Compound & Case & Theory & Remark & Relative energy ΔE (vs. monoclinic film) [meV per formula unit] \\
\hline
polar Pca2₁ HfO$_2$ containing Al on 6.25% of cation sites together with compensating O-site vacancies on 1.56% of O sites & clamped to the polar phase's (001) plane at +3% biaxial strain, in its own lowest orientation, one quasi-random Hf30Al2O63 cell & LDA & not checked against measurements & 86.6 \\
polar Pca2₁ Hf$_{0.5}$Zr$_{0.5}$O$_2$ containing Ga on 6.25% of cation sites together with compensating O-site vacancies on 1.56% of O sites & clamped to the polar phase's (111) plane at +3% biaxial strain, in its own lowest orientation, one quasi-random Hf15Zr15Ga2O63 cell & HSE06 on r2SCAN+rVV10 geometries & not checked against measurements; the best-oriented polar phase is strongly distorted & 42.1 \\
polar orthorhombic (Pca21) Hf0.5Zr0.5O2 with Si on 6.25% of the cation sites & clamped to the polar phase's (001) plane at +2% biaxial strain, in its own lowest orientation, one quasi-random Hf15Zr15Si2O64 cell & HSE06 on r2SCAN+rVV10 geometries & not checked against measurements & 66.6 \\
tetragonal (P42/nmc) ZrO$_2$ doped with 6.25 at.% Ge (cation basis) & clamped to the polar phase's (111) plane at +3% biaxial strain, in its own lowest orientation, one quasi-random Zr30Ge2O64 cell & r2SCAN & the same calculation in r2SCAN+rVV10 missed its lab check; the tetragonal cell is distorted, and is tetragonal only on average & -4.6 \\
antipolar orthorhombic (Pbca) HfO$_2$ doped with 6.25 cat.% Si & clamped to the polar phase's (111) plane at -3% biaxial strain, in its own lowest orientation, one quasi-random Hf30Si2O64 cell & HSE06 on r2SCAN+rVV10 geometries & not checked against measurements; the monoclinic phase is strongly distorted & 85.4 \\
orthorhombic antipolar ZrO$_2$ (space group No. 61, Pbca) containing gadolinium on 6.25% of its cation sites and charge-balancing oxygen vacancies on 1.56% of its O sites & clamped to the polar phase's (111) plane at +3% biaxial strain, in its own lowest orientation, one quasi-random Zr30Gd2O63 cell & PBEsol & not checked against measurements & 34.5 \\
antipolar orthorhombic (Pbca) ZrO$_2$ doped with 6.25 cat.% Si & clamped to the polar phase's (001) plane at +1% biaxial strain, in its own lowest orientation, one quasi-random Zr30Si2O64 cell & PBEsol & not checked against measurements & 81.9 \\
polar orthorhombic Hf$_{0.5}$Zr$_{0.5}$O$_2$ with Ge substituting for 6.25% of the cations & clamped to the polar phase's (001) plane at +3% biaxial strain, in its own lowest orientation, one quasi-random Hf15Zr15Ge2O64 cell & HSE06 on r2SCAN+rVV10 geometries & not checked against measurements; the best-oriented polar phase is strongly distorted & 68.9 \\
orthorhombic antipolar Hf$_{0.5}$Zr$_{0.5}$O$_2$ (space group No. 61, Pbca) containing aluminum on 6.25% of its cation sites and charge-balancing oxygen vacancies on 1.56% of its O sites & clamped to the polar phase's (111) plane at +3% biaxial strain, in its own lowest orientation, one quasi-random Hf15Zr15Al2O63 cell & PBEsol & not checked against measurements & 47.5 \\
antipolar orthorhombic (Pbca) HfO2 with Ti on 6.25% of the cation sites & clamped to the polar phase's (001) plane at +3% biaxial strain, in its own lowest orientation, one quasi-random Hf30Ti2O64 cell & r2SCAN & not checked against measurements & 116.3 \\